compound  symmetry  system  theory  calculated largest energy gap near the Fermi level [eV]  calculated ε(lowest unoccupied) − ε(highest occupied) [eV]
Hg2Zn5Se7  Imm2  neutral Se vacancy (site 2 of 4), 28-atom cell  r²SCAN+D3(BJ)  1.196  1.196